First-principles data

compound	system	method	minimum distance between C of the molecule and N of the sheet [Å]	O-C bond length in the molecule [Å]	average in-plane displacement of the opening's nearest atoms away from the guest [Å]	maximum displacement of the membrane atoms [Å]	sheet deformation energy [eV]	total magnetic moment μ_tot (spin contribution) [μ_B]
one CO molecule on free-standing monolayer h-BN with a triangular nine-atom hole (six B and three N) whose 9 rim atoms each carry one H	at the transition state for passing through	r²SCAN+rVV10	3.09	1.138	0.06	0.33	0.06	0.00